Calculations on PdIrLa (Imma) (+1.5% biaxial strain parallel to (001)) with PBEsol yield a calculated energy band gap of 0.0 eV. With r2SCAN, we obtain for Ir$_{2}$MnTa (Pmmm) (+0.75% biaxial strain parallel to (001)) (remark: not the ground state) a calculated energy band gap of 0.0 eV. With r2SCAN, we obtain for V2MoAl (P42/mmc) a reflectivity R(λ = 589 nm) of 59.18 % and a refractive index at 193 nm of 1.157. With r2SCAN+D3(BJ), we obtain for C16H4F10N4 (P-1) (at 1 GPa) a calculated minimum direct band gap of 2.249 eV. Calculations on NbNi4Pd2Zn (P-4m2) with MACE-MPA-0 (machine-learned potential) yield a frequency of the lowest Γ-point optical mode (negative values denote imaginary frequencies) of 105.3 cm^-1. Calculations on ordered RuAl$_{1.5}$Ga$_{0.5}$ (C2) with AM05 yield an atomic volume of 14 Å³/atom. Calculations on C$_{5}$H$_{8}$Se$_{3}$ (C2/c) with HSE06+D3 yield a theoretical density of 2.344 g/cm³, a mean nearest-neighbour distance of 1.275 Å, an a-axis lattice constant of 11.79 Å, a unit-cell parameter b of 8.132 Å, a length of lattice vector c of 9.432 Å and a lattice angle β of the conventional cell of 107.0 °. Calculations on C$_{13}$H$_{6}$S$_{12}$ (P$\bar{1}$) (at p = 0.5 GPa) with r2SCAN+D3(BJ) yield a hole effective mass (harmonic mean over directions) of 1.128 m_e.